Calculated properties

When Sc2N (Fd-3m) is calculated with r2SCAN+rVV10, the B0 is 115 GPa.

When BaSr3O4 (Cmmm) is calculated with r²SCAN, the a-axis lattice thermal conductivity at room temperature (r2SCAN, phonon BTE) is 4.23 W m-1 K-1, the lattice contribution to the thermal conductivity along b at room temperature (Boltzmann transport, r2SCAN meta-GGA) is 3.82 W m-1 K-1, the c-axis κ_lat at room temperature from first-principles Boltzmann transport (r²SCAN) is 4.82 W m-1 K-1, the Λ at κ_cum/κL = 0.5 (r2SCAN phonon BTE, 300 K) is 33.8 nm, the Tr(κL)/3 of the isotopically pure material at room temperature (BTE, r2SCAN functional) is 4.30 W m-1 K-1 and the 4-phonon to total scattering rate ratio for heat-carrying modes (phonon BTE, r2SCAN, 300 K) is 11.0 %.